formula; symmetry; system; theory; static permittivity
GaAlO₃; No. 161; under biaxial strain of -2% in the (11-20) plane; PBEsol; 12.0